Calculated properties

## alpha-alumina, Zr_{Al}, charge 0, spin 1/2, about C1 symmetry, nucleus: Al with 6 O at 1.83 to 1.98 Å, 3.64 Å from the atom with the most spin
HSE06 hybrid DFT results
remark: the isotropic part lacks core polarization
principal ²⁷Al hyperfine value (smallest in size): 17.2 MHz
principal ²⁷Al hyperfine value (middle in size): 17.4 MHz
principal ²⁷Al hyperfine value (largest in size): 20.1 MHz